PBEsol predicts that ordered Ba0.5Sr0.5HfO3 in #123 (+2.4% uniaxial strain along [110], other dimensions held) has an E_strained − E_unstrained of 7.137 meV atom⁻¹ and a σ_uniaxial (tensile > 0) of 7.447 GPa.
revPBE predicts that NiFeO3 in #155 has a magnetization M of 0.00 μB per atom.